Simulation summary

Crystal & Space group & System & Method & Distance between the In-O neighbours that the load stretches most (at 0% shear strain) [Å] & Distance between the In-O neighbours that the load stretches most (at 1.4% shear strain) [Å] & Distance between the In-O neighbours that the load stretches most (at 3.5% shear strain) [Å] & Distance between the In-O neighbours that the load stretches most (at 7% shear strain) [Å] & Distance between the In-O neighbours that the load stretches most (at 10.5% shear strain) [Å] & Distance between the In-O neighbours that the load stretches most (at 14% shear strain) [Å] \\
\hline
In$_2$O$_3$ & Ia-3 & bixbyite-type, (011)[11-1] shear, remaining stresses relaxed & DFT-r2SCAN & 2.228 & 2.237 & 2.252 & 2.283 & 2.321 & 2.370 \\